Simulation summary

Crystal	Symmetry	Functional	net magnetic moment μ [μB/atom]
In5Ge	Cmmm	r²SCAN	0.0
CsCdP	P6₃/mmc	r2SCAN+rVV10	0.0
BiSbO₄	Pnna	r²SCAN	0.0
MnPd₅	P6̄2m	r²SCAN	0.9